DFT results

## Rb<sub>2</sub>YScS<sub>4</sub> [#164], (11-20) surface plane, t<sub>film</sub> = 9.8 Å
PBEsol results
EA: 2.5 eV

## RbK2NbO4 [I-42m]
PBEsol results
length of lattice vector a: 5.923 Å
lattice parameter c: 9.969 Å
crystallographic density D<sub>x</sub>: 3.044 g/cm³
mean nearest-neighbour distance: 2.169 Å
smallest interatomic separation: 1.857 Å

## NbPd<sub>14</sub>Au [#123], neutral Nb<sub>Pd</sub> (site 2 of 5), 32-atom simulation cell
HSE06 results
N(E) within ~0.4 eV of E<sub>F</sub>: 0.537 states/eV per atom

## AgIn<sub>8</sub> [#139], (100) surface plane, t<sub>film</sub> = 19.6 Å
HSE06 results
calculated E<sub>g</sub>: 0.0 eV